formula  space group  system  functional  remark  calculated electronic band gap [eV]  experiment
hafnium silicate (HfSiO4)  C2  -  PBE  -  4.98  HfSiO4 (amorphous): band gap 6.0 eV
Mg2AsI  R3m  -  GW (G₀W₀@PBE)  -  1.73  -
Ca2Bi2Se5  P-3m1  fixed Pb2Bi2Se5 cell  LDA (VWN)  -  0.77  -
Hf2CSi  R-3m  at 2 GPa  PBE+rVV10L  -  0.00  -
Tl2SnGeCl6  Pm  -  PBE0@PBE  -  4.45  -
W2Sn2SSe7  Pm  -  PBE+D3(BJ)  -  0.00  -
CsNaCl2  R-3m  +3% biaxial strain in the (0001) plane  HSE06@PBE  -  5.75  -
W4S5Se3  Pm  Pm atomic arrangement with 46% mixed pairs  r²SCAN0  -  2.14  -
Sc2In3GaN6  Cm  +2.4% biaxial strain in the (001) plane  HSE06  -  1.97  -
In2CdMnCl6  R3  fixed Ag2CdMnCl6 cell  PBEsol  -  1.60  -
Ga5AlN6  Cm  under 2.5 GPa pressure  PBE  -  2.15  -
InGaPAs  R3m  (0001) in-plane biaxial strain of +1.5%  PBE0@PBE  doubtful: a single step from semilocal orbitals may not be sound here  0.73  -